Calculated properties

- MgPd$_{3}$Ag$_{2}$ in Cmmm, No. 65: r²SCAN unscreened plasma energy of free electrons 5.67 eV, least unscreened plasma energy over polarisations 5.45 eV, plasmonic quality −ε1/ε2 at 633 nm 0.48, sunlight absorbed by an opaque piece 36 %, daylight through a 10 nm film 29 %, width of hyperbolic range 0.00 eV
- Sr2PdPt3Si4 in P-4m2: r²SCAN unscreened plasma energy of free electrons 4.71 eV, least unscreened plasma energy over polarisations 2.88 eV, lowest plasmon 16.55 eV, plasmonic quality −ε1/ε2 at 633 nm 0.77, sunlight absorbed by an opaque piece 34 %, daylight through a 10 nm film 39 %
- La$_{3}$Pd$_{4}$Sn$_{4}$ in Immm, No. 71: r²SCAN unscreened plasma energy of free electrons 2.89 eV, least unscreened plasma energy over polarisations 2.60 eV, lowest plasmon 12.49 eV, plasmonic quality −ε1/ε2 at 633 nm 0.01, sunlight absorbed by an opaque piece 45 %, daylight through a 10 nm film 26 %
- CuSn$_{4}$ in I4/mmm, No. 139: r²SCAN unscreened plasma energy of free electrons 8.56 eV, lowest plasmon 13.54 eV, plasmonic quality −ε1/ε2 at 633 nm 2.1, sunlight absorbed by an opaque piece 13 %, daylight through a 10 nm film 20 %, width of hyperbolic range 0.00 eV
- Zr3TaRu4 in Pmmm: r²SCAN unscreened plasma energy of free electrons 4.56 eV, least unscreened plasma energy over polarisations 4.00 eV, lowest plasmon 12.52 eV, sunlight absorbed by an opaque piece 44 %, daylight through a 10 nm film 20 %, width of hyperbolic range 0.00 eV
- Ca3Ga2Sn4 in C2/m: r²SCAN unscreened plasma energy of free electrons 2.29 eV, least unscreened plasma energy over polarisations 1.32 eV, lowest plasmon 12.70 eV, sunlight absorbed by an opaque piece 46 %, daylight through a 10 nm film 17 %, width of hyperbolic range 0.00 eV
- PdPt14Sb in Cmmm: r²SCAN unscreened plasma energy of free electrons 6.61 eV, least unscreened plasma energy over polarisations 5.85 eV, lowest plasmon 22.33 eV, plasmonic quality −ε1/ε2 at 633 nm 1.0, sunlight absorbed by an opaque piece 22 %, daylight through a 10 nm film 22 %
- BaAg$_{2}$Zn$_{5}$ in Immm, No. 71: r²SCAN unscreened plasma energy of free electrons 5.26 eV, least unscreened plasma energy over polarisations 4.44 eV, lowest plasmon 9.90 eV, plasmonic quality −ε1/ε2 at 633 nm 1.1, sunlight absorbed by an opaque piece 24 %, daylight through a 10 nm film 27 %